DFT results

Compound; Theory; Remark; Closest Al separation at the diffusion saddle point (lowest-barrier hop) [Å]; Adatom height at the transition state of the easiest hop, relative to the clean surface's outermost atom [Å]; Magnitude of the adatom's Hirshfeld spin moment at the transition state of the lowest-barrier hop [μ_B]
individual W atom on the (111) surface of Al; r2SCAN+rVV10; functionals disagree on its spin; 2.40; 1.59; 1.98